DFT results

Calculations on Ca3Ge9B36C in R3m, rhombohedral with DFT (r2SCAN) yield a bulk modulus B_0 of 159 GPa. Calculations on ThTaN3 in Pnma with DFT (r2SCAN) yield a bulk modulus B_0 of 257 GPa. Calculations on Cu2CdO4 in I41/a with DFT (r2SCAN) yield a bulk modulus B_0 of 149 GPa. With DFT (r2SCAN), we obtain for CdSnSbP in Cc a bulk modulus B_0 of 52 GPa. Calculations on Ca3BO3P in P6_3/mmc, hexagonal with DFT (r2SCAN) yield a bulk modulus B_0 of 72 GPa. With DFT (r2SCAN), we obtain for Cd2Au4Ca in I4/mmm, tetragonal a bulk modulus B_0 of 95 GPa. Calculations on Rh2Hf in Pnma, orthorhombic with DFT (r2SCAN) yield a bulk modulus B_0 of 215 GPa. Calculations on Al4C2SeS in I-4, tetragonal with DFT (r2SCAN) yield a bulk modulus B_0 of 115 GPa. Calculations on AgLa4Te3 in P2/c, monoclinic with r2SCAN+rVV10 yield a bulk modulus B_0 of 57 GPa. With r2SCAN+rVV10, we obtain for InGeTe in R-3m a bulk modulus B_0 of 29 GPa. With DFT (PBEsol), we obtain for VTiN2 in R-3m, rhombohedral a bulk modulus B_0 of 323 GPa. With DFT (r2SCAN), we obtain for Sc2SiTe in P6_3/mmc, hexagonal a bulk modulus B_0 of 73 GPa. Calculations on TcTa4 in I4/m, tetragonal with DFT (r2SCAN) yield a bulk modulus B_0 of 226 GPa. Calculations on ZrCaSi2O7 in C2, monoclinic with r2SCAN+rVV10 yield a bulk modulus B_0 of 148 GPa. With DFT (r2SCAN), we obtain for Ti3GeO8 in Cmmm, orthorhombic a bulk modulus B_0 of 239 GPa. Calculations on Ru2VTa3 in Cmmm, orthorhombic with DFT (r2SCAN) yield a bulk modulus B_0 of 254 GPa. Calculations on W3Nb5 in P4/mmm, tetragonal with DFT (r2SCAN) yield a bulk modulus B_0 of 219 GPa. With DFT (r2SCAN), we obtain for NiHgO2 in R-3m, rhombohedral a bulk modulus B_0 of 131 GPa. With DFT (PBEsol), we obtain for Ni6Si2B in P-62m a bulk modulus B_0 of 237 GPa. Calculations on Ni3U2Si6 in Cmmm, orthorhombic with DFT (r2SCAN) yield a bulk modulus B_0 of 140 GPa. With DFT (r2SCAN), we obtain for Hf2SiN in P6_3/mmc, hexagonal a bulk modulus B_0 of 187 GPa. With DFT (r2SCAN), we obtain for Al2GeTe in I-42d, tetragonal a bulk modulus B_0 of 56 GPa. With r2SCAN+rVV10, we obtain for Rh3Te8 in R-3 a bulk modulus B_0 of 72 GPa. Calculations on GeS2 in I-42d, tetragonal with DFT (r2SCAN) yield a bulk modulus B_0 of 24 GPa. In experiments on GeS2 (amorphous), the bulk modulus is 13.5 GPa. Calculations on double perovskite UNiSr2O6 with r2SCAN+U yield a bulk modulus B_0 of 130 GPa. With DFT (r2SCAN), we obtain for SnSe2 in Fdd2, orthorhombic a bulk modulus B_0 of 11 GPa. Calculations on ZnMg2O3 in Cmc2_1, orthorhombic with DFT (r2SCAN) yield a bulk modulus B_0 of 132 GPa. With DFT (r2SCAN), we obtain for ZnMgTeSe in R3m, rhombohedral a bulk modulus B_0 of 49 GPa. With r2SCAN+rVV10, we obtain for Ti2Ge in P6_3/mmc, hexagonal a bulk modulus B_0 of 141 GPa. Calculations on Al4CdAs4S in Imm2, orthorhombic with DFT (r2SCAN) yield a bulk modulus B_0 of 72 GPa. Calculations on antiperovskite InPr3N in Pm-3m, cubic with DFT (r2SCAN) yield a bulk modulus B_0 of 78 GPa. Calculations on CoNaAs in P4/nmm, tetragonal with r2SCAN+rVV10 yield a bulk modulus B_0 of 52 GPa.